Computed values

- Ga$_{2}$AlP$_{2}$Sb(010) (Cm, #8), 8.0 Å thick: GGA-PBEsol electron affinity 4.23 eV